Computed values

underdense amorphous InGaZnO₄ of density 5.53 g/cm³, O atom (bonded to 1 In, 2 Ga and 1 Zn; 3.11 Å from the defect) at interstitial H (charge -1; as H on metal; nearest metals Zn at 1.7 Å, Zn at 1.9 Å, Zn at 2.1 Å, Ga at 2.7 Å and Zn at 2.7 Å) / r²SCAN (remark: not checked against measurements; a learned potential made the glass; usually not the lowest form at this charge; without the cell's charged background, about 0.2 eV higher per unit of positive charge; with the core hole its sign may differ) / initial-state ΔBE(O 1s) vs. the O mean in the defect-free film: -0.04 eV / initial-state O 1s core-level shift (CLS) from the same atom's binding energy in the pristine structure: -0.04 eV
aqueous conversion of [Ca(HPO4)(H2O)7] (square antiprismatic, singlet, ligand bound by 1 phosphoryl O, protonated at phosphoryl O) to [Ca(HPO4)(H2O)6] (capped octahedral, singlet, ligand bound by 1 phosphoryl O, protonated at phosphoryl O), balanced by liquid water; ligand, in any protonation state: phosphate / ωB97M-V/SMD//B3LYP-D4 with 12 explicit outer waters and a learned potential's vibrations (remark: not checked against measurements; unsure by about 10 kJ/mol) / standard Gibbs free energy change at 25 °C: 26.0 kJ mol⁻¹
gaseous Zn(SH)2, name: bis(sulfanyl)zinc / PBE0-D3(BJ)//ωB97X-D3(BJ) (remark: not checked against measurements) / vertical ionization potential: 9.51 eV / adiabatic ionization energy: 9.35 eV / adiabatic electron affinity (EA_a): 0.70 eV / vertical electron detachment energy of the anion: 1.78 eV
amorphous Al₂O₃ with 7.2 OH/nm², reaction [C5H7O2]* + Mo(NtBu)2(NMe2)2 → NMe2* + [C5H7O2]Mo(NtBu)2(NMe2)* (Mo(NtBu)2(NMe2)2 = bis(tert-butylimido)bis(dimethylamido)molybdenum) at a full inhibitor layer of acetylacetone (enol) (bound by Hacac + OH* → C5H7O2* + H2O; 3.6 per nm²), less one molecule per cell,, cell footprint 1.11 nm², gas pressure set to 10 Pa / transition-state theory on ωB97M-V//r²SCAN+rVV10 (remark: not checked against measurements; a lower path may exist; crowded by its periodic images; one patch of a glass that a learned potential made; the product can fall back, so it assumes a further step that takes 1 s; the slab has a lower form; with estimated vibrations) / base-10 logarithm of the per-site net rate in s⁻¹ at 150 °C, assuming no competing reactions: -27.1 / base-10 logarithm of the per-site net rate in s⁻¹ at 250 °C, assuming no competing reactions: -25.8 / base-10 logarithm of the per-site net rate in s⁻¹ at 350 °C, assuming no competing reactions: -25.0
gas-phase reaction Sb(OtBu)3 + H2O → Sb(OH)(OtBu)2 + tBuOH / ωB97M(2)//PBE0-D3(BJ) (remark: not checked against measurements; the barrier from the reactants' complex may be much higher) / one-step enthalpic barrier at 298 K, measured from the isolated reactants: 47.1 kJ mol⁻¹
S absorbed interstitially just beneath the NiSi(111) surface with Ni/Si termination, axes b < a < c, 1.3 S atoms/nm², most stable site 2.15 to 4.3 Å deep / r²SCAN+rVV10 on rescaled rev-vdW-DF2 geometries (remark: the same calculation in rev-vdW-DF2 missed its lab check on pure metals; a host atom moved far off its site; metastable, as a structure with a displaced host atom lies over 1 eV lower) / E_abs(S) relative to gas-phase H₂S minus H₂ (negative = energetically favorable): 3.37 eV / ΔE relative to on-surface S: 4.76 eV
Ge(100)-(2×1), with one OH and one H on each dimer, and every OH on the same side of the row, band of the rock of CH3 bonded to Si (mixed with the antisymmetric Si-C stretch of CH3 bonded to Si; the 3rd highest in wavenumber of 3 such; 3 modes per cell) at the reacting site after the step O-H* + SiMe3(NMe2) → O-SiMe3* + HNMe2, 1.3 nm² cell / r²SCAN+rVV10 (remark: the product may have lower forms) / min. harmonic freq. in the band: 668 cm⁻¹ / max. harmonic freq. in the band: 689 cm⁻¹
[Ru(C₆H₄O₂)(OH)(H₂O)₃] species in an aqueous medium, octahedral, doublet, ligand bound by 2 phenolic O; ligand, in any protonation state: catecholate / ωB97M-V/SMD//B3LYP-D4 with no outer waters / E(HOMO): -7.308 eV / E(LUMO) (may correspond to a diffuse state): 0.047 eV / solvation energy from a continuum solvent model: -194.3 kJ mol⁻¹ / dipole moment: 14.32 D
zinc blende SiC, Sr_C, defect charge +4, concentration 1e20 cm⁻³, carrier-phonon scattering not included / PBEsol (partly with r²SCAN force constants) + T-matrix and Boltzmann transport (remark: the same calculation in r2SCAN missed its lab check on dopants that give free carriers; from a small supercell, whose images affect the defect strongly; rough, as an atom is too loosely held to be harmonic) / mean phonon-defect scattering rate at 2 THz (mass perturbation only): 0.67 ns⁻¹ / mean phonon-defect scattering rate at 3 THz (mass perturbation only): 5.0 ns⁻¹ / mean phonon-defect scattering rate at 4 THz (mass perturbation only): 30 ns⁻¹ / mean phonon-defect scattering rate at 6 THz (mass perturbation only): 290 ns⁻¹ / mean phonon-defect scattering rate at 8 THz (mass perturbation only): 85 ns⁻¹ / mean phonon-defect scattering rate at 12 THz (mass perturbation only): 75 ns⁻¹
O-precovered Rh(111) (5.1 O per nm²) with adsorbed Rh(CH₂CHCH₂)₃, slab cell with a surface area of 1.57 nm² / optB88-vdW//rev-vdW-DF2 (remark: the same calculation in rev-vdW-DF2 missed its lab check on clean surfaces) / adsorption energy, with more negative values meaning stronger binding: -1.41 eV
Ga-N cleavage by aqueous HO₂⁻ (O-O bond preserved) in a Ga(OH)₂(H₂O)-NHGa(OH)₂(H₂O) cluster representing GaN, extra explicit waters: 3, etchant: 1 M, path: new group binds to the metal first / B3LYP-D4/C-PCM (remark: this method missed its lab check; the metal has fewer neighbors than in many solids, so may react far more easily than its film; the metal may hold too few waters; ωB97M-V's barriers on metals are below measured ones; forms with a further bridge, which can be much lower, were left out) / free energy rise between the two structures that determine the ωB97M-V barrier (25 °C): 76.5 kJ mol⁻¹
diamond cubic Si, C_Si–Cᵢ pair, charge 0, D2d symmetry, atom: the other of the defect's two C, with 1 C and 2 Si as neighbours / r²SCAN (remark: the ground state's spin is unsure) / on-site IFC along the stiffest principal axis (rest of the lattice fixed): 33.4 eV/Å² / intermediate principal value of the onsite force-constant tensor Φ_ii (all other atoms clamped): 20.4 eV/Å² / on-site IFC (softest axis, other atoms fixed): 5.53 eV/Å²